First-principles data

We ran r2SCAN+rVV10 on Y3ThAs4 (space group #65) and found that its D_calc is 6.61 g cm⁻³, its decomposition energy (negative if stable) is 1 meV/atom, its cohesive energy is 5.74 eV per atom and its density of states at the Fermi energy is 0.22 per eV per atom.